Calculated properties

r2SCAN+rVV10 run on K₂ThBr₈ (C2/m, monoclinic) finished: valence-band density-of-states effective mass = 3.0 m0, Nv at 300 K = 1.3e+20 per cm³, energy separation between the two highest valence bands = 0.44 eV
DFT-r2SCAN run on Ti₄NiZn₅ (P4/mmm, tetragonal) finished: N(EF) = 0.54 per eV per atom
DFT-r2SCAN run on Sc3HfZr4 (Pmm2) finished: average volume per atom = 23.4 Å3/atom
DFT-r2SCAN run on C15b Laves phase CaMgNi₄ finished: real permittivity ε′ at 633 nm = -9.1, Im(ε) at 633 nm = 17
GW (G0W0@r2SCAN) run on ZnWN₂ (P6₃/mmc, hexagonal) finished: computed energy gap = 0.83 eV
DFT-r2SCAN run on SrAg4In6 (P-6m2) finished: rigidity modulus = 14.1 GPa, elastic modulus (E) = 39.1 GPa, Poisson's ratio = 0.39, crystallographic density Dx = 7.77 g/cm^3, B = 58.7 GPa, universal anisotropy factor AU = 0.67
DFT-r2SCAN run on Ca2PdGa12 (P4/mmm) finished: Pd 4d PDOS per atom integrated over occupied states = 9.2, normalized first moment of the occupied Pd 4d projected density of states about EF = -4.09 eV, Ga 4s PDOS per atom integrated over occupied states = 1.1, normalized first moment of the occupied Ga 4s projected density of states about EF = -6.76 eV, Ga 4p PDOS per atom integrated over occupied states = 2.2, normalized first moment of the occupied Ga 4p projected density of states about EF = -3.59 eV
DFT-r2SCAN run on LaYPd₅Ge₂ (P4/mmm, tetragonal) finished: mean Bader basin volume V_Bader of La = 18.5 Å^3, mean Bader basin volume V_Bader of Y = 15.8 Å^3, mean Bader basin volume V_Bader of Pd = 19.3 Å^3, mean Bader basin volume V_Bader of Ge = 17.5 Å^3